First-principles data

We ran HSE06 hybrid DFT on hexagonal Ti6ZnAs2 (10-10) (P-62m) (thickness t = 17.8 Å) and found that its average DOS within approximately ±0.2 eV of the Fermi level is 0.594 states/eV per atom.
When cobalt-site nickel in orthorhombic LaCoC2 (Amm2) (1/8 substitution) is calculated with r2SCAN+rVV10, the substitutional energy is -0.39 eV.
We ran r2SCAN+rVV10 on trigonal TiMn2O6 (P-31m) (remark: not the ground state) and found that its magnetic moment per atom is 0.67 μ_B/atom.
When trigonal BaTiV2O8 (10-10) (P-3m1) (thickness t = 14.3 Å) is calculated with HSE06 hybrid DFT, the calculated minimum direct energy gap is 3.884 eV.
When phosphorus-site sulfur in monoclinic Ga4Al2N5P (Cm) (1/6 substitution) is calculated with DFT (PBEsol), the substitutional energy is -0.57 eV.
We ran HSE06 hybrid DFT on a neutral In vacancy (next to 1 Ga, 4 In and 7 Mg) in Mg4In5Ga (P-1) (30-atom cell, from the pure elements) (remark: doubtful: it includes the strain energy of another functional's geometry) and found that its E_form is 0.59 eV.
We ran DFT (PBEsol) on tetragonal TiNi4P2 (001) (P4_2/mnm) (thickness t = 5.3 Å) and found that its surface energy σ is 2.26 J/m2.
When tetragonal Pt4Ni5 (100) (I4/mmm) (thickness t = 3.9 Å) is calculated with DFT (PBEsol), the calculated energy gap is 0.00 eV.